Computed values

MgZn3S4 (P-43m) by a fit to the RPA's screening (on r2SCAN's bands) -> screening wave vector 1.26 Å⁻¹